Computed values

compound; space group; method; remark; net moment [μB/atom]
Fe2Co3Ge; #164; r2SCAN meta-GGA; -; 1.8
Ba2CuGeSi2; #69; r2SCAN meta-GGA; -; 0.0
La3CoSi2; #62; r2SCAN meta-GGA; the magnetic order is undecided; 0.0
ScCdIn2; #123; r²SCAN+rVV10; -; 0.0
Ga4TiO8; #12; HSE06 hybrid DFT; -; 0.0
Y3GaTe2; Immm; r2SCAN meta-GGA; -; 0.0
Cd4OS3; #31; r²SCAN+rVV10; -; 0.0
Ba3LaAu4; #229; r2SCAN meta-GGA; -; 0.0
B2 ZrRu; Pm-3m; r2SCAN meta-GGA; -; 0.0
MgFeCrO4; #74; HSE06 hybrid DFT; -; 0.3
Mg7Sn; #187; r2SCAN meta-GGA; -; 0.0
HoMgNi2As2; #164; r2SCAN meta-GGA; 4f moments left out; 0.0
FeCoB; #46; r2SCAN meta-GGA; -; 1.2
Hf2TiN2; #12; r2SCAN meta-GGA; -; 0.0
Ga4SnSb2Se; #121; r²SCAN+rVV10; -; 0.0
ScC; I4/mmm; r2SCAN meta-GGA; -; 0.0
Co3In2Sn2; #71; r2SCAN meta-GGA; -; 0.3
NiTiF6; #148; r²SCAN+U+rVV10; -; 0.0
rock-salt rubidium fluoride; #225; r2SCAN meta-GGA; -; 0.0
BiMg2FeO6; R3; r2SCAN meta-GGA; -; 0.0
Fe8Co2Si; #12; r2SCAN meta-GGA; -; 2.2
Ni5GaAs; #123; r2SCAN meta-GGA; -; 0.0
Ti3Nb3Sn2; R32; r2SCAN meta-GGA; the magnetic order is undecided; 0.2
Sc3Ir2; #140; r2SCAN meta-GGA; -; 0.0